First-principles data

Within DFT-r2SCAN, cubic Ba1 O12 Pd3 Rh4 (space group Im-3) is found to have an O 2p orbital occupancy per atom of 4.9 and a centroid of the occupied O 2p PDOS (E_F = 0) of -4.32 eV.
Within DFT-r2SCAN, Ti2Ir3Al (space group Cmmm) is found to have a V_zz at the Al nucleus of -0.35 ×10²¹ V/m², an EFG asymmetry parameter η at the Al site of 0.34, a magnitude of the Al quadrupole coupling constant of 1.24 MHz and a highest ν_NQR(Al) of 0.363 MHz.
Within DFT-r2SCAN, tetragonal Al1 Li1 Pt2 (space group I4/mmm) is found to have a density of states at the Fermi level of 0.17 per eV per atom.
Within r2SCAN+SOC, monoclinic As2 K2 Mo1 O9 (space group P2₁/c) is found to have an energy separation of the spin-split valence bands of 0.00 meV, a valence-band spin-splitting constant of 0.00 eV Å, a spin-splitting energy ΔE (CB) of 0.00 meV and a spin-splitting coefficient α_CB of 0.00 eV Å.
Within DFT-r2SCAN, monoclinic Co2 Hf5 (space group C2/c) is found to have a density of states at the Fermi level of 0.75 per eV per atom.
trigonal Ba3 Li2 O6 Pa1 (space group P-3m1) was studied in DFT-r2SCAN, where its interband contribution to ε_2 at 0.5 eV equals 0.01, its interband contribution to ε_2 at 0.75 eV equals 0.54, its interband contribution to ε_2 at 1 eV equals 0.59, its interband contribution to ε_2 at 1.25 eV equals 0.31, its interband contribution to ε_2 at 1.5 eV equals 0.15 and its interband contribution to ε_2 at 2 eV equals 0.13.
Within DFT-r2SCAN, the 121Sb Mössbauer spectrum of half-Heusler ScNiSb (space group F-43m) is found to have an isomer shift at Sb nuclei (InSb standard) of 2.53 mm/s and a Sb quadrupole interaction eQV_zz of 0.00 mm/s.
Within r2SCAN+rVV10, orthorhombic Eu1 I4 K2 (space group Pbam) is found to have an average Bader volume of K of 22.7 Å³, an average Bader volume of Eu of 22.6 Å³ and an average Bader volume of I of 55.9 Å³.
Within DFT-r2SCAN, tetragonal Cu1 Pt6 Sc1 (space group P4/mmm) is found to have a formation energy of -0.62 eV atom⁻¹.
CePt4Ge12 (space group Im-3) was studied in DFT-r2SCAN, where its mean Bader charge on cerium atoms equals 1.62 e, its mean Bader charge on platinum atoms equals -1.00 e and its mean Bader charge on germanium atoms equals 0.20 e.
Within DFT-r2SCAN, Sc7Al3 (space group Immm) is found to have a fractional change in magnetic moment per fractional change in volume of 0.90 and an incompressibility K of 69.9 GPa.
Ti₂InN MAX phase was studied in DFT-r2SCAN, where its L* (CIELAB colour) equals 79, its CIELAB a* equals -3, its CIE b* equals 4 and its chroma C* equals 5.